{"formula": "Y4CoRh", "sg": "C2/c, no. 15", "xc": "r2SCAN", "average Bader volume per Y atom [Å³]": 20.4, "average Bader volume per Co atom [Å³]": 28.7, "average Bader volume per Rh atom [Å³]": 39.1}
{"formula": "Hf4AlC2S", "sg": "P-6m2", "xc": "r2SCAN", "principal EFG component V_zz at the Al site [×10²¹ V/m²]": -5.22, "asymmetry parameter η of the Al EFG tensor": 0.00, "unsigned quadrupole coupling constant (QCC) of Al [MHz]": 18.5, "maximum aluminum nuclear quadrupole resonance (NQR) frequency [MHz]": 5.55, "principal EFG component V_zz at the C site [×10²¹ V/m²]": 0.35, "asymmetry parameter η of the C EFG tensor": 0.00}
{"formula": "CsK(ClO4)2", "sg": "R-3m, no. 166", "xc": "r2SCAN shifted to the HSE06 gap", "photon energy at which the direct absorption coefficient reaches 1 μm⁻¹ [eV]": 8.91, "calculated excess of the optical onset over the energy gap [eV]": 1.03, "photon energy at which the direct absorption coefficient reaches 10 μm⁻¹ [eV]": 9.12, "absorption coefficient at 589 nm from direct transitions [per μm]": 0.00, "ideal solar cell efficiency η (thickness L = 0.5 μm, direct absorption) [%]": 0.0}
{"formula": "RbYCu2Sb2", "sg": "P-3m1, no. 164", "xc": "r2SCAN+rVV10", "real part of the relative permittivity at 633 nm": 9.6, "imaginary permittivity ε″ at 633 nm": 15}
{"formula": "SrYCoO4", "sg": "I4mm, no. 107", "xc": "r2SCAN+U", "average Bader volume per Sr atom [Å³]": 14.9, "average Bader volume per Y atom [Å³]": 12.7, "average Bader volume per Co atom [Å³]": 7.0, "average Bader volume per O atom [Å³]": 12.1}
{"formula": "CdS", "sg": "R3m, no. 160", "xc": "HSE06", "calculated VBM–CBM gap [eV]": 2.17, "experiment": "CdS (P63mc): band gap = 2.4 eV (295 K)"}
{"formula": "V2Pd5Pt4", "sg": "P2/m", "xc": "r2SCAN", "heat of formation [eV per atom]": -0.27}
{"formula": "Mg2Ag2Zn15", "sg": "R-3m, no. 166", "xc": "r2SCAN", "principal EFG component V_zz at the Mg site [×10²¹ V/m²]": 0.00, "principal EFG component V_zz at the Ag site [×10²¹ V/m²]": 5.01, "asymmetry parameter η of the Ag EFG tensor": 0.00}